Computed values

## cluster of 2 iridium atoms on a silanized, (101)-oriented α-cristobalite SiO2 substrate with 2.4 trimethylsilyloxy and 2.4 OH groups per square nanometre, lowest form found, unreacted with the surface
r2SCAN+rVV10 results
remark: this method missed its lab check; may include a change of the surface itself; an atom lies within the surface; rests on an intact structure that is metastable against reacting with the surface
binding energy per atom relative to isolated adatoms (positive = bound): 1.00 eV
ΔE for detaching one adatom to infinite separation on the surface: 2.01 eV
energy per atom above the bulk-metal reference: 4.73 eV
binding energy per atom relative to free atoms (positive = bound): 2.85 eV